crystal; system; method; remark; kinetic energy of the departing fragment along the normal (at 162.95 fs) [eV]; kinetic energy of the departing fragment along the normal (at 220.01 fs) [eV]; kinetic energy of the departing fragment along the normal (at 279.72 fs) [eV]; kinetic energy of the departing fragment along the normal (at 339.57 fs) [eV]
rearranged form of bare monoclinic HfO2(001), then modified (added HCl: 5.7 per nm²); recoil ejection of HfCl from the surface, single trajectory, 15.44 eV kick to the whole HfCl group along the outward normal (5 Hf-O and 1 Hf-Cl surface bonds, Hf 2.21 Å below the topmost atom), 1.06 nm² cell at 0 K, fragment taken as the kicked atoms with the ligands they carried, less any lost on the way; r²SCAN molecular dynamics; may be off, as the trajectory didn't conserve energy well; 0.84; 1.04; 0.72; 0.59